Calculated properties

[HSE06] BiLiO2 in Ibam, no. 72: theoretical band gap E_g = 3.13 eV
[HSE06] Se6Tl3U2Y in C2/m, no. 12: theoretical band gap E_g = 1.45 eV
[HSE06] BaCa2O8V2 in R-3m, no. 166: theoretical band gap E_g = 5.10 eV
[HSE06] Cl7Hg2Rb3 in I4/mmm, no. 139: theoretical band gap E_g = 1.61 eV
[HSE06] La2Na2PaSe6 in C2/m, no. 12: theoretical band gap E_g = 2.06 eV
[HSE06] BeP4Si2Zn in I-4, no. 82: theoretical band gap E_g = 1.97 eV
[r2SCAN] Sr3Rh3Zn in Cmcm: theoretical band gap E_g = 0.00 eV
[HSE06] Sr3In2(PO4)4 in P21/c: theoretical band gap E_g = 5.90 eV
[HSE06] F6LiNa2V in P2_1/c, no. 14: theoretical band gap E_g = 3.64 eV
[HSE06] Co2Sc2Sn in C2/c, no. 15: theoretical band gap E_g = 0.00 eV
[r2SCAN+rVV10] AcCe2Cs3S6 in C2/m, no. 12: theoretical band gap E_g = 0.82 eV
[r2SCAN] AmTa4O11 in P6322: theoretical band gap E_g = 0.00 eV
[r2SCAN] CaSnF4 in P4/mmm: theoretical band gap E_g = 3.74 eV
[r2SCAN] Cs2Pb3 in C2/c, no. 15: theoretical band gap E_g = 0.14 eV
[HSE06] AgF8HgNa2 in P-1, no. 2: theoretical band gap E_g = 2.25 eV
[HSE06] FeMnO12V4 in C2, no. 5: theoretical band gap E_g = 1.82 eV
[HSE06] AsSbY2 in R-3m, no. 166: theoretical band gap E_g = 0.00 eV
[HSE06] C4H6AgN3O3S in P-1, no. 2: theoretical band gap E_g = 4.16 eV
[HSE06] Fr2NiPo2 in Immm: theoretical band gap E_g = 1.16 eV
[r2SCAN] Zr2SnN in P63/mmc: theoretical band gap E_g = 0.00 eV
[r2SCAN+rVV10] Ba2AgO2Cl in R-3m: theoretical band gap E_g = 3.02 eV
[HSE06] As2Cu4Eu in R-3m, no. 166: theoretical band gap E_g = 0.00 eV
[r2SCAN] Ge2IrLa2Rh in Pmc2_1, no. 26: theoretical band gap E_g = 0.00 eV
[HSE06] C2OSe3Y6 in C2/m, no. 12: theoretical band gap E_g = 0.00 eV
[r2SCAN] cubic perovskite H3PdSr: theoretical band gap E_g = 0.00 eV
[r2SCAN] Al4BaO8Pb in Imm2, no. 44: theoretical band gap E_g = 4.87 eV
[HSE06] Bi4MnS7 in C2/m, no. 12: theoretical band gap E_g = 1.52 eV
[HSE06] F4LiO2Tc in P-42_1m, no. 113: theoretical band gap E_g = 4.18 eV
[HSE06] As2O8Tl2Zr in P-3, no. 147: theoretical band gap E_g = 4.94 eV
[r2SCAN] Ge2IrPr in Immm, no. 71 (remark: 4f levels left out): theoretical band gap E_g = 0.00 eV
[r2SCAN] Ca6PdRh2 in Immm, no. 71: theoretical band gap E_g = 0.00 eV
[HSE06] BaBr4KLi in P2_1/m, no. 11: theoretical band gap E_g = 5.33 eV